Computed values

We ran HSE06 on a nanosheet of Hf2Zr2Se4Te3S (uniaxial strain of +2% parallel to the shortest primitive vector, no Poisson relaxation) (remark: doubtful: the step to a band edge, which was taken from another method's bands, may not hold here) and found that its calculated lowest direct band-gap energy E_dir is 0.291 eV.
We ran r²SCAN on Ba2LaSbO6 [R-3, no. 148] ((0001)-plane biaxial strain: +2%) and found that its calculated lowest direct band-gap energy E_dir is 4.697 eV.
When CdSnGe2O4 [Cm, no. 8] is calculated with HSE06@PBE, the calculated lowest direct band-gap energy E_dir is 1.821 eV.
We ran PBE0@PBE on YAgTe2 [P-421m] (+2% uniaxial strain along [110], other dimensions held) and found that its calculated lowest direct band-gap energy E_dir is 2.362 eV.
We ran LDA on pyrite-type CdS2 (uniaxial [111] strain of +1%) and found that its calculated lowest direct band-gap energy E_dir is 1.232 eV.
We ran HSE06 on ordered GaSe0.75S0.25 [P3m1, no. 156] and found that its calculated lowest direct band-gap energy E_dir is 1.891 eV.
We ran PBE0@PBE on SiZrO4 [I-4m2, no. 119] ((001)-plane biaxial strain: -2.4%) and found that its calculated lowest direct band-gap energy E_dir is 5.820 eV.
When BeGa2O4 [P2_1/m, no. 11] ((001)-plane biaxial strain: +2.4%) is calculated with PBE, the calculated lowest direct band-gap energy E_dir is 2.581 eV.